Simulation summary

- NaAg2BiBrCl5 (P1): r²SCAN (remark: doubtful) hole mass (harmonic mean over directions) 1.791 m_e
- trigonal Ca2SeH2 (P-3m1, trigonal): BEEF-vdW hole mass (harmonic mean over directions) 0.533 m_e, shear modulus (Hill average) 29.00 GPa, Young's modulus (Hill average) 70.47 GPa, elastic constant C11 72.42 GPa, elastic constant C12 19.56 GPa
- tetragonal TlLi2AsS4 (I-42m, tetragonal): r²SCAN (remark: doubtful) hole mass (harmonic mean over directions) 0.741 m_e
- trigonal Zn3CdBe4S8 (P3m1, trigonal): HLE16 hole mass (harmonic mean over directions) 0.988 m_e
- rhombohedral BiCaBaAsO6 (R3, rhombohedral): r²SCAN hole mass (harmonic mean over directions) 1.259 m_e
- monoclinic CdBe3Se2Te2 (C2, monoclinic): TM hole mass (harmonic mean over directions) 0.353 m_e, energy of mixing from Be2SeTe and Cd2SeTe in the I-42d structure 41.73 meV/atom
- orthorhombic Y2S2Se (Immm, orthorhombic): LDA (remark: doubtful) hole mass (harmonic mean over directions) 0.626 m_e
- trigonal Be5HgS3Se3 (P3m1, trigonal): GGA-PBEsol hole mass (harmonic mean over directions) 0.665 m_e, shear modulus (Hill average) 45.29 GPa, Young's modulus (Hill average) 114.0 GPa, elastic constant C11 138.7 GPa, elastic constant C12 44.32 GPa
- cubic Al2SrO4 (Fd-3m, cubic): LDA hole mass (harmonic mean over directions) 2.018 m_e
- Cd2Zn2SeS3 (C2): GGA-PBEsol hole mass (harmonic mean over directions) 0.290 m_e, shear modulus (Hill average) 23.78 GPa, Young's modulus (Hill average) 63.75 GPa, Poisson's ratio (Hill average) 0.340, longitudinal speed of sound in a polycrystal 4.482 km/s
- rhombohedral HgPb4STe4 (R3m, rhombohedral): r²SCAN hole mass (harmonic mean over directions) 0.243 m_e
- tetragonal V2AlYO8 (I-4, tetragonal): GGA-PBEsol hole mass (harmonic mean over directions) 1.641 m_e
- monoclinic GaAl3TeSe2S (Pm, monoclinic): r2SCAN+D3(BJ) hole mass (harmonic mean over directions) 0.500 m_e, highest zone-centre vibration of the computed cell 454.5 cm⁻¹, energy of mixing from Ga4TeSe2S and Al4TeSe2S in the Pm structure -18.03 meV/atom
- NaAgPbCdCl6 (R3): SOGGA (remark: doubtful) hole mass (harmonic mean over directions) 4.702 m_e
- CsBaN3O6 (R3): r2SCAN+D4 (remark: doubtful) hole mass (harmonic mean over directions) 3.632 m_e
- KRbRuS2Cl4 (I-4m2): r²SCAN (remark: doubtful) hole mass (harmonic mean over directions) 1.106 m_e
- In2Al5Sb7 (R3m): r²SCAN hole mass (harmonic mean over directions) 0.196 m_e, shear modulus (Hill average) 29.12 GPa, Young's modulus (Hill average) 73.59 GPa, elastic constant C11 95.62 GPa, elastic constant C12 32.43 GPa
- tetragonal TlLi2AsO4 (I-42m, tetragonal): TASK hole mass (harmonic mean over directions) 1.123 m_e
- monoclinic GaBiO3 (Cm, monoclinic): r²SCAN hole mass (harmonic mean over directions) 0.962 m_e
- rhombohedral Y2MgTe4 (R-3m, rhombohedral): rVV10 hole mass (harmonic mean over directions) 0.589 m_e, shear modulus (Hill average) 17.47 GPa, Young's modulus (Hill average) 44.20 GPa, elastic constant C11 66.14 GPa, elastic constant C12 19.79 GPa
- tetragonal NaRb5S2Te (P4/mmm, tetragonal): HISS (remark: doubtful) hole mass (harmonic mean over directions) 2.035 m_e
- rhombohedral Al4In3Sb7 (R3m, rhombohedral): r²SCAN hole mass (harmonic mean over directions) 0.141 m_e
- tetragonal MgCuAgSiSe4 (I-4, tetragonal): LDA hole mass (harmonic mean over directions) 0.244 m_e
- ScSnSbTe4 (R3m): SCAN+rVV10 hole mass (harmonic mean over directions) 0.679 m_e